When ZnPb23O24 (space group Amm2) is calculated with HSE06+D3, the calculated E_g (with SOC) is 1.83 eV, the crystallographic density D_x is 9.50 g/cm3 and the energy relative to competing phases is 23 meV/atom.
We ran r²SCAN on a (210) slab of antiperovskite SnY3C and found that its workfunction is 3.14 eV.
We ran r²SCAN on beta-AlF3 and found that its crystallographic density D_x is 2.86 g/cm3, its energy relative to competing phases is 8 meV/atom and its energy of cohesion is 5.42 eV atom⁻¹. Measurements on AlF3 (R-3c) find a density of 3.07 g/cm³ (288 to 298 K) and a cohesive energy of 5.35 eV per atom (heats of formation).
We ran r2SCAN+rVV10 on B1 NbC and found that its crystallographic density D_x is 7.78 g/cm3, its energy relative to competing phases is -5 meV/atom, its energy of cohesion is 7.91 eV atom⁻¹ and its electronic density of states at the Fermi level N(E_F) is 0.35 per eV per atom. In experiments on NbC (Fm-3m), the density is 7.8 g/cm³ (face-centred cubic) and the cohesive energy is 1570 kJ/mol (B1).
We ran r²SCAN on Cu2GdKP2 (space group P-3m1) (remark: the magnetic order is undecided) and found that its maximum local magnetic moment is 7.03 Bohr magnetons, its magnetic polarization J is 0.68 T, its magnitude of the spin polarization at the Fermi level is 61 % and its magnetic energy difference ΔE = E_other − E_FM (lowest-energy other order) is 0.0 meV per magnetic atom.
We ran DD-r2SCANH with spin-orbit coupling on Mg2CuBS4 (space group I-4) and found that its excess of the smallest direct bandgap over the fundamental bandgap at the DD-r2SCANH level is 0.00 eV.
We ran r²SCAN on a (013) slab of Cu32Ba16O31S (space group Imm2) and found that its surface energy per unit area is 0.69 J m⁻².
We ran GGA-PBEsol on the (10-10) surface of Zr4GaN2 (space group P63/mmc) and found that its workfunction is 3.72 eV.
We ran r²SCAN on V3CsO8 (space group P21/m) and found that its calculated direct band gap is 2.46 eV.
We ran r²SCAN on CdTl2Te2 (space group P21/c) and found that its energy cost of the most favourable interchange of two atoms of different species is 0.66 eV.
We ran r2SCAN+rVV10 on a (110) slab of In2SbSe (space group P4/mmm) and found that its workfunction is 4.42 eV.
We ran LDA on Ni2W (space group Immm) and found that its calculated energy gap is 0.00 eV.
We ran GGA-PBEsol on Ga2Ta5C3 (space group R-3m) and found that its formation energy is -0.62 eV atom⁻¹.
We ran HSE06 on Er2SrSe4 (space group Pnma) (remark: 4f levels left out) and found that its calculated energy gap is 2.16 eV.
When ScTiAs (space group P4/nmm) is calculated with r²SCAN, the degree of elongation of the equilibrium particle shape is 1, the Wulff shape flatness is 1.179, the Wulff area ratio A_{hkl}/A_total for the dominant form is 38 %, the average surface energy of the equilibrium crystal shape is 1.44 J m⁻², the nanoparticle formation energy (size 5 nm) is -0.914 eV atom⁻¹ and the sphericity of the Wulff shape is 0.93.
When AuNi2Y2 (space group Cmmm) is calculated with r²SCAN, the formation energy is -0.59 eV atom⁻¹.
When a (6-2-45) slab of Pd3S8 (space group R-3) is calculated with r²SCAN (remark: perhaps lowered by a distortion), the surface energy per unit area is 0.40 J m⁻².
When Hf3GeN (space group Cmcm) is calculated with r²SCAN, the r2SCAN full-QHA average linear CTE at 300 K is 7.3 ppm/°C and the percentage of the positive CTE contribution offset by negative-Grüneisen modes at 300 K (r2SCAN) is 0.00 %.
We ran r2SCAN+rVV10 on Sn5SbTe4 (space group R-3m) and found that its shear modulus μ is 25 GPa and its Young's modulus of elasticity is 64 GPa.
When Cd2TeSe (space group R3m) is calculated with r2SCAN+rVV10, the shear modulus μ is 14 GPa and the Young's modulus of elasticity is 38 GPa.
When V2Zn2O7 (space group P-1) is calculated with HSE06, the calculated energy gap is 3.67 eV.
When NH4SnBr3 (space group Pnma) is calculated with r2SCAN+rVV10, the mean atomic volume is 18.3 Å3/atom.
We ran r²SCAN on a (20-21) slab of NiSc2Si3 (space group P6/mmm) (nonmagnetic calculation) and found that its workfunction is 4.10 eV.
When a (0001) slab of SnHfO3 (space group R-3) is calculated with r2SCAN+rVV10, the surface energy per unit area is 0.13 J m⁻².